Simulation summary

According to DFT (r2SCAN), a vacancy of As next to a vacancy of In in CuAu-I ordered InGaAs2 (P-4m2) (an ordered alloy, in its lowest form at each charge) (remark: not checked against measurements) has a (+/0) CTL above the VBM of 0.00 eV, a rate of change with pressure of E_T − E_V for the (+1/0) level of -11 meV/GPa and a pressure coefficient of E_C − ε(+1/0) of 107 meV/GPa.
According to HISS, Cl on O's site in amorphous In-Ga-Zn oxide (In:Ga:Zn = 10:1:1) (at an O site originally bonded to Ga at 1.86 Å, In at 2.18 Å, In at 2.24 Å, In at 2.28 Å, Fermi level at the conduction band minimum, against ½Cl2 and ½O2) (remark: a learned potential made the glass; not checked against measurements; one site in one model; the ion has left its site, so it's more like an interstitial near a neutral vacancy; includes a lasting rearrangement of the glass) has a formation energy of the defect in the -1 charge state of 2.47 eV.
At the PBEsol (partly with r2SCAN force constants) + T-matrix and Boltzmann transport level, W_{Si} in zincblende GeSi (RTA solution at 300 K, ordered approximant, uncharged defects at 1 x 10^20/cm3, 2 unpaired e⁻ per defect) (remark: the same calculation in r2SCAN missed its lab check; leaves out scattering by the defect's spin or reorientation; from a small supercell, whose images affect the defect strongly; the real, disordered material conducts heat much less well) shows a frequency below which phonons carry 50% of the heat of 1.2 THz and a phonon MFP Λ at κ_cum/κ_L = 50% of 470 nm.
According to ωB97M-V/SMD//B3LYP-D4, the reaction NH2OH + Si(NH2)3(NHSiH3) → Si(NH2)3(ONH2) + SiH3(NH2) in aqueous solution (1 molar in pure water, molecules treated as undissociated, explicit solvent omitted) (remark: checked against only a few measurements) has a reaction free energy at 25 °C of -27.7 kJ/mol and a change in electronic energy on reaction of -19.6 kJ/mol.